## Ti4NbCo5 [P4/mmm]
SevenNet-0 (machine-learned potential) results
V/N: 13 Å³/atom